Calculated properties

Formula, Case, Theory, Result
gas-phase reaction MoH2Cp2 + SiH3OH → MoH(OSiH3)Cp2 + H2, "second reactant: a molecular model of a lone silanol, in its smallest model; surface modeled: silica", ωB97X-D3(BJ), reacting Mo-H bond length in reactant 1 1.67 Å; MBO of the reacting Mo–H bond in reactant 1 0.84; atomic charge of Mo in the first reactant from Hirshfeld population analysis 0.35 e; length of the reacting H–O bond in the second reactant 0.96 Å; MBO of the reacting H–O bond in reactant 2 0.94
the transition state of the gas-phase ligand exchange MoH2Cp2 + SiH3N(CH3)2 → MoH(N(CH3)2)Cp2 + SiH4, singlet path, ωB97X-D3(BJ), distance between the Mo and H atoms of the bond being broken 2.29 Å; Mayer bond order of the breaking Mo–H bond 0.28; distance between the Si and N atoms of the bond being broken 1.86 Å; Mayer bond order of the breaking Si–N bond 0.70; forming Mo–N bond length 2.71 Å; Mayer bond order of the developing molybdenum–nitrogen bond 0.22
reactant complex of the gas-phase abstraction MoH2Cp2 + NH2 → MoHCp2 + NH3, doublet state, ωB97X-D3(BJ), interatomic distance R(Mo-H) for the bond cleaved during the reaction 1.68 Å; Mo–H Mayer BO (bond cleaved in the reaction) 0.84; N–H separation for the bond created by the reaction 3.09 Å; nitrogen-hydrogen bond order from Mayer analysis for the bond that the reaction forms 0.00